Calculated properties

Q: What does PBE give for a sheet of MoTe₂ (180°-twisted bilayer with Te in the hollow position)?
A: The CBM depth below vacuum is 3.77 eV.